amorphous InGaZnO4 (cooled at 3 K/ps), O atom (bonded to 1 In, 1 Ga and 1 Zn at 1.83 to 2.05 Å), defect-free, quenched sample 3; r2SCAN (remark: such values missed their lab check; a learned potential made the glass); nuclear quadrupole coupling constant C_Q of ¹⁷O: 5.91 MHz; quadrupolar asymmetry parameter ηQ: 0.34